compound & space group & case & functional & remark & result \\
\hline
YZnGa & Imm2 & -3% uniaxial strain along [001] & PBEsol & - & distance from Y to its farthest first-shell neighbor 3.599 Å; mean transverse normal strain 0.774 % \\
Y$_{5}$Ge$_{2}$O$_{12}$ & C2/m & uniaxial [100] strain of -2.4% & r2SCAN & - & distance from Y to its farthest first-shell neighbor 2.381 Å; mean transverse normal strain 0.828 % \\
Y3SiN & Cmcm & +0.5% biaxial strain in the (001) plane & r2SCAN & - & distance from Y to its farthest first-shell neighbor 2.476 Å; relative change in the (001) interplanar spacing -0.310 % \\
La$_{3}$Y$_{2}$LuO$_{9}$ & P3m1 & -2.25% biaxial strain in (10-10), no Poisson relaxation & r2SCAN & doubtful: the result may have an error that comes from the set-up or the analysis & distance from Y to its farthest first-shell neighbor 2.562 Å \\
YLuAu6 & Pmm2 & -0.75% uniaxial strain along [001] & r2SCAN & - & distance from Y to its farthest first-shell neighbor 3.080 Å; mean transverse normal strain 0.327 % \\
YScTaNbO$_{8}$ & P2 & uniaxial [100] strain of +2% & r2SCAN & - & distance from Y to its farthest first-shell neighbor 2.378 Å; mean transverse normal strain -1.016 % \\
Y$_{3}$GaO$_{6}$ & Cmc2$_{1}$ & - & HSE06 & - & distance from Y to its farthest first-shell neighbor 2.547 Å \\
Y$_{6}$C$_{2}$N & C2/m & (010) plane strained biaxially by -1.5% & r2SCAN & - & distance from Y to its farthest first-shell neighbor 2.492 Å; relative change in the (010) interplanar spacing 0.705 % \\
YLu2Sc3Pd6 & Immm & -0.5% uniaxial strain along [001] & r2SCAN & - & distance from Y to its farthest first-shell neighbor 2.957 Å; mean transverse normal strain 0.174 % \\
Fr$_{3}$YLu$_{2}$S$_{6}$ & C2/m & under 1 GPa pressure & HSE06 & - & distance from Y to its farthest first-shell neighbor 2.760 Å; ΔV/V$_{0}$ -2.137 % \\
Y5ScGa2O2 & Amm2 & - & r2SCAN & - & distance from Y to its farthest first-shell neighbor 2.487 Å \\
YAuOS & Cmme & (001) plane strained biaxially by +2% & HSE06 & - & distance from Y to its farthest first-shell neighbor 2.267 Å; relative change in the (001) interplanar spacing -1.969 % \\
BaSrY2O5 & P-1 & - & r2SCAN & - & distance from Y to its farthest first-shell neighbor 2.440 Å \\
La2YScO6 & P21/c & +0.8% biaxial strain in the (001) plane & HSE06 & - & distance from Y to its farthest first-shell neighbor 2.256 Å; relative change in the (001) interplanar spacing -0.739 % \\
Y$_{4}$N$_{2}$STe$_{2}$ & C2/m & uniaxial [001] strain of +0.8% & HSE06 & - & distance from Y to its farthest first-shell neighbor 2.336 Å; mean transverse normal strain -0.212 % \\
Y3Ir & Cmcm & at 6 GPa & r2SCAN & - & distance from Y to its farthest first-shell neighbor 2.858 Å; ΔV/V$_{0}$ -8.460 % \\